α-cristobalite SiO2(101) with a single-silanol density of 4.9 nm⁻², band of the Ru-N stretch of NH bonded to N and Ru (one mode per cell) at the reacting site after the step O-Ru(EtCp)* + N2H4 → O-Ru(NHNH2)* + EtCpH (earlier: Ru(EtCp)(dmpd) binds at O-H and loses dmpd as Hdmpd; dmpd = 2,4-dimethylpentadienyl), 1.6 nm² cell
functional: DFT-PBEsol
remark: not checked against measurements; the product may have lower forms; less sure, as it couples to atoms that were held
I_IR per cell (E ⊥ surface): 0.0 km/mol

amorphous Al2O3/amorphous InGaZnO4 heterostructure, Al atom (bonded to 4 O at 1.76 to 2.19 Å and 1 S at 2.16 Å; bonded to the added S; 3.1 Å into the amorphous Al2O3 from the interface) at an O vacancy with added S (charge 0; 5.3 Å into the amorphous Al2O3 from the interface) in a stack
functional: PBEsol ΔSCF on HSE06 geometries
remark: atoms' shifts narrowly missed their lab check; one small model of the interface; the frozen core made Al's shifts 12% off in test molecules
Al 2p core-level shift with respect to the mean binding energy in the interior of a-Al2O3 without the defect: -0.18 eV
Al 2p initial-state shift with respect to the average binding energy in the interior of the amorphous Al2O3 without the defect: 0.11 eV
final-state contribution to the Al 2p core-level shift relative to the mean line inside defect-free amorphous Al2O3: -0.29 eV

near-interfacial V_O defect with one S atom added, a-La2O3 on a-SiO2, 0.5 Å into the amorphous La2O3 from interface 1
functional: HISS
remark: one site in one model; not checked against measurements
passivation reaction energy with bulk orthorhombic S8 as atom reservoir (exothermic if negative), Fermi level at midgap of amorphous La2O3: -2.50 eV
ΔE_rxn for passivation from H2S releasing H2 (exothermic negative), at mid-gap E_F of amorphous La2O3: -2.01 eV

magnesium aluminate spinel (#227), Ru interstitial
functional: DD-RSH-CAM
remark: a lower state may be missing; the carriers may be the host's own; a charge may not be stable; this method missed its lab check
highest stable charge state: 5 e

hydroxylated monoclinic-phase HfO2(-111) at 2.3 terminal plus 2.3 bridging OH per nm², reaction O-H* + SiH(NMe2)3 → O-SiH(NMe2)2* + HNMe2 (first ligand exchange), 1.31 nm² cell
functional: HSE06-D3(BJ)//r²SCAN+rVV10
remark: r2SCAN+rVV10 missed its lab check on barriers; a higher saddle may lie on the way; other bonds change too; the by-product is still bonded
reverse energy barrier from the product state before desorption: 0.22 eV

zinc blende GaN with Zn on 4.17% of the cation sites and Sn on 4.17% of the cation sites, stress-free, one quasi-random Ga44Zn2Sn2N48 cell
functional: r²SCAN+rVV10
average Bader charge of Ga: 1.65 e
average Bader charge of Sn: 2.02 e
average Bader charge of Zn: 1.11 e
average Bader charge of N: -1.65 e

initially clean buckled-dimer Si(100)-p(2×2) with 13.5 F atoms added per nm², one impact of a neutral 25 eV Ne atom, incident along the normal, aimed at a point 0.1 Å from the highest Si atom, on a line that passes 1.30 Å from F 0.8 Å above the top and 1.50 Å from F 0.6 Å above the top, slab at 0 K, at the moment of the greatest force on the projectile
functional: r²SCAN+rVV10 on r²SCAN geometries
remark: not checked against measurements; one trajectory, not a mean
system potential energy measured from that of the unperturbed target and the free projectile: 15.22 eV

a shorted capacitor of polar (Pca21) Hf0.5Zr0.5O2 (001) between Mo(110) electrodes, 8 cation planes thick, ordered alloy, bcc Mo strained to fit the film, abrupt single-domain model, polarization counted from cubic fluorite, with 1/2 H added for each outermost cation at its top interface, at the top electrode
functional: PBEsol with a finer k-mesh on r²SCAN+rVV10 geometries
remark: the same calculation in r2SCAN+rVV10 missed its lab check; includes any change in the interface's bonding
Φ_n(P away from electrode) − Φ_n(P toward electrode): -0.40 eV

IGZO (#10), Rh dopant on a Ga site, Ga and Zn ordered in rows, charge -1, spin 1/2, about Cs symmetry, nucleus: Ga with 5 O at 1.87 to 2.15 Å, 5.51 Å from the atom with the most spin
functional: PBEsol on HSE06 geometries
C_Q(⁶⁹Ga): 6.54 MHz
Voronoi spin population of the atom: 0.001 electrons

PtAl2 (Fm-3m), La migration by the vacancy mechanism, on Al's site, paired with a vacancy of Al
functional: DFT-r2SCAN
remark: not checked against measurements; may not be converged with the cell's size; the host rearranges differently round the pair and the lone vacancy
solute–vacancy binding energy (positive = attractive): 1.58 eV

β-Si3N4(10-10) with 4.5 NH2 and 4.5 NH per nm², Cl atom (bonded to Si; one of 2 alike) of intact adsorbed SiH2Cl2, coverage 0.76 per nm²
functional: HSE06 ΔSCF on r²SCAN+rVV10 geometries
remark: not checked against measurements
chemical shift ΔE_b of the chlorine 2p3/2 binding energy relative to chlorine bonded to silicon in SiH2Cl2 vapour: -4.29 eV

pristine (-111) facet of monoclinic-phase ZrO2, ordered monolayer of the alcohol C4H10O (R-OH → RO* + H*, R = butyl, H* on a surface anion)
functional: optB88-vdW on rev-vdW-DF2 geometries
remark: this kind of calculation missed its lab check; at one density or more, protons moved, so the layer isn't quite the equation's product
coverage Γ with the lowest energy per adsorbed molecule (2.25 or 4.51): 2.25 molecules/nm²

the gas-phase protolysis Ta((CH3)3CN)(N(CH3)2)3 + HI → Ta((CH3)3CN)(N(CH3)2)2I + HN(CH3)2
functional: collision theory for hard spheres 5 Å across
remark: not checked against measurements; no saddle was found, and the real rate may be far lower
common logarithm of an upper bound on the second-order rate coefficient in cm³ molecule⁻¹ s⁻¹ at 100 °C in the infinite-pressure limit: -9.6
common logarithm of an upper bound on the second-order rate coefficient in cm³ molecule⁻¹ s⁻¹ at 200 °C in the infinite-pressure limit: -9.6
common logarithm of an upper bound on the second-order rate coefficient in cm³ molecule⁻¹ s⁻¹ at 300 °C in the infinite-pressure limit: -9.6
common logarithm of an upper bound on the second-order rate coefficient in cm³ molecule⁻¹ s⁻¹ at 400 °C in the infinite-pressure limit: -9.5

cubic yttrium oxide (#206), Si dopant on an Y site, charge 0, spin 1/2, on the Y site with 6 O at a mean 2.28 Å, about C1 symmetry, nucleus: O with 4 Y at 2.21 to 2.31 Å, 2.31 Å from the atom with the most spin
functional: DFT-HSE06
remark: this charge is never the stable one
principal component of A(¹⁷O) with the smallest absolute value: -8.89 MHz
intermediate-magnitude principal value of the ¹⁷O hyperfine tensor: -9.10 MHz
¹⁷O HFC principal value A_ii (greatest in magnitude): -14.4 MHz
core contribution to the ¹⁷O Fermi contact term: 1.02 MHz

reaction Ru(Me-amd)2(CO)2* + H* → Ru(Me-amd)(CO)2* + HMe-amd* on Ru(0001) precovered with 5.0 H per nm², 1.59 nm² cell, HMe-amd: N,N'-dimethylacetamidine, Me-amd: N,N'-dimethylacetamidinate
functional: r²SCAN+rVV10//rev-vdW-DF2
remark: the same calculation in rev-vdW-DF2 missed its lab check on clean surfaces' barriers; the barrier may be far too high, as the path may not begin at the reactant's lowest pose; the saddle has no imaginary mode on a rigid slab; the search may have missed a lower arrangement of the layer; the barrier may be too low, as DFT didn't follow the whole path; DFT didn't follow the whole path
activation energy relative to the separately adsorbed reactants: 1.85 eV

clean Cu2O(111) slab, N atom (bonded to 2 C and Hf, and to Cu of the surface; one of 2 alike) of intact adsorbed HfCp(NMe2)3, coverage 0.81 per nm²
functional: PBEsol ΔSCF on r²SCAN+rVV10 geometries
remark: its lab check passed, but had no case like this; another termination may be more stable; the surface is metastable, as it has a lower form; partly dissociated, with a bond stretched by over 18%
BE(N 1s) relative to E_vac of the surface prior to adsorption (single-line experimental calibration): 403.41 eV

HfZrO4 (Pc), Fe on Hf's site, net spin 5 μB at charge +1 and 6 μB at charge 0
functional: DFT-HSE06
remark: the same atoms are lower as another defect; the spin is unsure; such energies were too low in their lab check
vertical PL energy, conduction band electron captured by the defect at q = +1: 3.64 eV

amorphous In-Ga-Zn oxide (In:Ga:Zn = 10:1:1), O atom (neighbours In at 2.14 Å (which has 5 O), In at 2.15 Å (5 O), In at 2.26 Å (6 O), In at 2.40 Å (5 O); 2.37 Å from the defect) at an O vacancy (charge +2; the missing O was bonded to 4 In; nearest metals In at 2.1 Å, In at 2.2 Å, In at 2.5 Å, In at 2.6 Å and Zn at 3.4 Å)
functional: r²SCAN with a full core hole
remark: such values missed their lab check; a learned potential made the glass
E_onset(with defect) − E_onset(without defect) for the same atom's O K-edge absorption: -0.47 eV
change in oxygen K-edge X-ray absorption centroid energy from that of the same atom without the defect: -0.14 eV

zinc oxide, O vacancy complexed with a Cu dopant on a Zn site, net spin 1 μB at charge 0 and 0 μB at charge -1
functional: HISS
remark: one charge is never the lowest (negative U); the carrier changes its orbital on the way; from an extrapolated curve; such barriers missed their lab check, and real ones can be far lower
classical hole capture barrier at charge -1 from the configuration coordinate diagram: 0.46 eV

perovskite SrHfO3 with 1 substitutional Zn_Hf and 1 V_O in 8 formula units, lowest arrangement found, stress-free, space group P1, pseudocubic axes a ≤ b ≤ c
functional: PBEsol on r²SCAN+rVV10 geometries
remark: not checked against measurements
mean Z*_aa(Sr): 2.54 e
site-averaged b-axis Born effective charge of strontium: 2.47 e
Born effective charge along c averaged over all Sr ions: 2.51 e
mean Z*_aa(Hf): 5.30 e
site-averaged b-axis Born effective charge of hafnium: 5.53 e
Born effective charge along c averaged over all Hf ions: 5.52 e

bare Mo(110), band of the Al-C stretch of CH3 bonded to Al (one mode per cell) at the reacting site after the step AlHMe2 → AlMe2* + H*, 1.1 nm² cell
functional: DFT-PBEsol
remark: such values missed their lab check in r2SCAN+rVV10; the product may have lower forms
harmonic frequency: 633 1/cm

(Si, Ce) co-doped monoclinic Hf0.5Zr0.5O2 (P21/c) with 6.25% Si and 6.25% Ce on the cation sites, stress-free, one quasi-random Hf14Zr14Si2Ce2O64 cell
functional: DFT (LDA)
remark: not checked against measurements
tr(ε_∞)/3: 5.16

boron nitride (#216), N vacancy complexed with a Mg dopant on a B site, charge -1, spin 1/2, about Cs symmetry, nucleus: B with 3 N at 1.54 to 1.55 Å, with the most spin
functional: r²SCAN on HSE06 geometries
nuclear quadrupole coupling constant of ¹¹B: -1.16 MHz
Voronoi spin population of the atom: 0.538 electrons

elementary step N2H4* → NH2NH* + H* on EtCp-covered Ir(111) (1.9 EtCp nm⁻²), 1.61 nm² cell
functional: optB88-vdW//rev-vdW-DF2
remark: the same calculation in rev-vdW-DF2 missed its lab check on clean surfaces' barriers
reaction barrier measured from the adsorbed reactant: 0.84 eV
reverse barrier height, E_b,rev, from products at infinite separation on the surface: 0.84 eV

aqueous cleavage of the Si-O bond of Si((CH2)3NH2)(OH)2-OSiH3 (a cluster model of a low-k film or a silane's monolayer) by acid hydrolysis with H3O⁺, 3 further explicit waters, etchant at 1 mol/L, associative path
functional: LC-ωPBE-D3(BJ)/SMD//B3LYP-D4
remark: this method missed its lab check
G(reactant complex) − G(separated reactants) at 25 °C: -28.5 kJ mol⁻¹
ΔG of the first intermediate (adduct) vs. separated reactants at 25 °C: 22.6 kJ mol⁻¹
G_rel of intermediate 2 (adduct, 25 °C, reference: reactants at infinite separation): 61.2 kJ mol⁻¹
Gibbs free energy of the product complex relative to the separated reactants at 25 °C: -10.6 kJ mol⁻¹

a regular As-As bond near the interface of Al2O3 on As-terminated GaAs(001), 1.0 Å into the GaAs from interface 1, the upper As-terminated (001) face of GaAs against Al2O3, total charge 0, reaction: As-As + NH3 → As-NH2 + H-As
functional: RPBE + transition-state theory with a kT/h prefactor
remark: one path at one site in one model; not checked against measurements
log10 k_f (k_f in s⁻¹, ZPE-corrected) at 125 °C: -7.4
log10 k_f (k_f in s⁻¹, ZPE-corrected) at 400 °C: 1.1

quartz-type germanium dioxide, H interstitial complexed with a N dopant on an O site, charge 0, C1 symmetry, atom: the defect's H, with 1 N as neighbours
functional: DFT-r2SCAN
largest eigenvalue of the on-site force-constant matrix (all other atoms held fixed): 40.5 eV/Å²
on-site force constant along the intermediate principal axis (all other atoms fixed): 5.04 eV/Å²
minimum principal value of the onsite force-constant tensor Φ_ii (all other atoms clamped): 1.21 eV/Å²
decrease in harmonic zero-point energy on replacing hydrogen with deuterium: 89 meV

edge-site SiH(OH)-Si bond of a Si10 cluster model of H-terminated Si(100), oxidized in water by a H2O2 + NH3 mixture, 3 further explicit waters, etchant at 1 mol/L, its parts already together, multistep oxidation
functional: ωB97M-V/SMD//B3LYP-D4
remark: this method missed its lab check; the change with temperature is unreliable
free energy of activation ΔG_act (80 °C, max. rise from reactants or any prior minimum): 59.9 kJ mol⁻¹
log10 of the per-bond transition state theory rate in s⁻¹ at 80 °C with 1 M preformed etchant complex: 4.0

wurtzite beryllium oxide, Pt dopant on a Be site
functional: DD-RSH-CAM
remark: spin-orbit coupling matters here, and is left out; less sure for a partly filled d or f shell; the host's gap may be too wide
double acceptor level (-/2-) above E_v: 7.51 eV
double acceptor level (-/2-) below E_c: 4.15 eV
transition level (2-/4-) above E_v: 9.73 eV
transition level (2-/4-) below E_c: 1.94 eV

one adsorbed Cl atom on the bare (10-10) surface of GaN
functional: HSE06+D3(BJ)//r²SCAN+rVV10
remark: not checked against measurements
ΔE_ads from the free atom (negative = exothermic): -2.861 eV

TiO2(101) (anatase), bare, reaction SiH(NMe2)3 → SiH(NMe2)2* + NMe2* (dissociative adsorption), 1.16 nm² cell
functional: HSE06-D3(BJ)//r²SCAN+rVV10
remark: not checked against measurements
energy change on reactant adsorption (adsorbed minus separated): -1.63 eV
final-state energy referenced to the separated reactants: -1.66 eV
reaction energy referenced to the separated reactants, for the most favorable site found: -2.17 eV

amorphous Al2O3 on amorphous In3GaZn2O8, In atom (bonded to 4 O at 2.04 to 2.32 Å and 1 Zn at 2.95 Å; 2.0 Å from the defect's centre; 7.0 Å into the amorphous In3GaZn2O8 from the interface) at an O vacancy (charge 0; 5.2 Å into the amorphous In3GaZn2O8 from the interface) in a stack
functional: HSE06 ΔSCF
remark: atoms' shifts narrowly missed their lab check; one small model of the interface
In 3d core-level shift with respect to the mean binding energy in the interior of a-In3GaZn2O8 without the defect: -0.13 eV